{"compound": "F₅Rb₂Ti", "space_group": "Immm", "method": "PBEsol", "longitudinal speed of sound in a polycrystal [km/s]": 4.048, "transverse speed of sound in a polycrystal [km/s]": 2.043, "elastic Debye temperature [K]": 258.0}
{"compound": "AlCo₂Si", "space_group": "Fm-3m", "method": "PBEsol", "lattice constant a [Å]": 5.562, "density [g/cm³]": 6.676, "mean distance to the nearest neighbour [Å]": 2.408, "shortest distance between two atoms [Å]": 2.408}
{"compound": "KTaN2", "space_group": "I-42d", "system": "neutral O interstitial, 32-atom cell, from the pure elements", "method": "r2SCAN", "formation energy [eV]": -0.65}
{"compound": "B2 nickel monoaluminide", "system": "titanium on the nickel site (Ti_Ni), site fraction 1/16", "method": "PBEsol+SOC", "density of states within about 0.4 eV of the Fermi level [states/eV per atom]": 0.549, "net spin moment of the cell [μB]": 1.335, "largest spin moment on one atom [μB]": 0.618, "largest orbital moment on one atom, in size [μB]": 0.004}
{"compound": "GaAlSb2", "space_group": "I-42d", "system": "(110) surface, 13.0 Å film", "method": "PBEsol", "electron affinity [eV]": 4.12}
{"compound": "Co₂NiSe₄", "space_group": "I4₁/amd", "system": "sulfur on the selenium site (S_Se), site fraction 1/16", "method": "PBEsol", "substitution energy [eV]": -0.31}
{"compound": "(10-10) Al₂CIn surface", "space_group": "P6₃/mmc", "system": "8.1 Å thin film", "method": "HSE06", "computed band gap [eV]": 0.00}
{"compound": "(11-20) BiCdSb surface", "space_group": "P3m1", "system": "6.4 Å thin film", "method": "LDA", "work function [eV]": 4.25}